Computed values

RPBE on r2SCAN geometries predicts that dissolved Re in ScAl in Pm-3m (rich limits set by the pure elements or spontaneous vacancies, ignoring other compounds) (remark: the same calculation in r2SCAN missed its lab check; this route is in doubt) has a Q (V_Sc mechanism, equilibrium, Sc-rich, from the most stable site) of 4.71 eV and an equilibrium activation energy for diffusion by the Sc vacancy mechanism, relative to its most stable site (Al-rich limit) of 2.11 eV.